| Compound | Space group | Method | Formation energy [eV per atom] |
|---|---|---|---|
| ScB3S6 | P21/c | r2SCAN+rVV10 | -0.9 |
| BiSb2Se5 | Pnnm | r2SCAN+rVV10 | -0.3 |
| AgPtAuO2 | P2/m | r2SCAN meta-GGA | -0.4 |
| HfFeSi2 | Immm | r2SCAN meta-GGA | -0.6 |
| Au2InSn2Si3 | P-3m1 | r2SCAN meta-GGA | 0.0 |
| Ti5Mn4Al | P4/mmm | GGA-PBEsol | -0.3 |
| La5As4H | I4/m | r2SCAN meta-GGA | -1.5 |
| Ca2ZrO3 | C2/m | r2SCAN meta-GGA | -3.1 |